monoclinic FeC6N6H8O2 (C2/m, no. 12), fluorine-for-oxygen substitution (FO), 1 out of 4 by rVV10 → unit-cell parameter a 12.16 angstrom, unit-cell edge length b 7.389 angstrom, c 6.473 angstrom, average distance from the dopant atom to the nearest neighboring atom 1.458 angstrom, ΔV_atom/V_atom 0.677 %
monoclinic USeO5 (P21/m, no. 11), two-dimensional crystal, 1-layer slab by r²SCAN+D3(BJ) → orientationally averaged effective hole mass (harmonic average) 2.471 m_0
IrCo (Pnma), (001) surface, 10.3 Å film by HISS → density of states within about 0.2 eV of the Fermi energy 0.257 states/eV per atom, degree of spin polarisation around E_F -34.93 %, maximum site-projected spin moment 2.409 μB
TiV (P4/nmm), Zr substituting for Ti, 1 in 16 by r²SCAN+SOC → ΔE_sub 0.19 eV